Computed values

Ba-Ni-Pt compound Ba₂NiPt₂ in P-3m1 / r2SCAN meta-GGA / DOS near EF (about ±0.4 eV): 0.804 states/eV per atom / frequency of the highest optical mode at Γ in the computed cell: 213.1 1/cm / mixing energy relative to Ba₂Ni₃ and Ba₂Pt₃ in the P-3m1 structure: -50.56 meV per atom